Computed values

According to ωB97X-D3(BJ), the gas-phase oxidative addition Ru(C6H6) + HBr → RuH(C6H6)Br has a Br···H distance for the cleaved bond in the product of 2.81 Å, a MBO(Br···H) for the cleaved bond in the product of 0.02, a length of the newly formed Ru–Br bond in the product of 2.40 Å, a Ru–Br Mayer bond order in the product (new bond) of 0.92, a length of the newly formed Ru–H bond in the product of 1.60 Å and a Ru–H Mayer bond order in the product (new bond) of 0.92.